Computed values

| compound | symmetry | system | method | volume [Å³/atom] |
|---|---|---|---|---|
| CMoV | P3̄m1, trigonal | 4:4 superlattice | PET-MAD-S 1.6 (machine-learned potential) | 12 |